Computed values

cubic cesium titanium bromide in Fm-3m, no. 225; DFT (r2SCAN); atomic volume 35.2 Å3/atom
tetragonal TlAgCdSe2 in I-4m2, no. 119; an optimally tuned hybrid (PBE-based, with a spin-orbit correction); calculated direct–fundamental bandgap difference (optimally tuned hybrid functional) 0.01 eV
CaCdGe2O6 in R3; hybrid DFT (HSE06); calculated electronic band gap 4.17 eV
cubic Hf2ReRh in Fm-3m, no. 225; DFT-PBEsol; magnetization M 0.00 Bohr magnetons per atom
vacancy-ordered double perovskite cesium zirconium bromide; the Bethe-Salpeter equation (on r2SCAN's bands, from G0W0's gap); calculated energy of the lowest optically active exciton (with Eg from G0W0) 4.09 eV
monoclinic Bi2HgSe2Cl4 in C2/m, no. 12; DFT (r2SCAN); high-frequency dielectric constant ε∞ 5.40; wavenumber of the lowest optical phonon at the Γ point 24 cm-1; wavenumber of the highest vibrational mode at the Brillouin zone center with TO–LO splitting 360 cm-1; mean polar phonon frequency 62 cm-1
cubic calcium scandate in Fd-3m, no. 227; hybrid DFT (HSE06); calculated minimum vertical gap between the valence and conduction bands 5.81 eV; ρ 3.46 g/cm³ [measured: CaSc2O4 (Pnma): density = 3.89 g/cm³]
cubic Ca3AsH3 in Pm-3m, no. 221; G0W0 with spin-orbit coupling; calculated electronic band gap 4.28 eV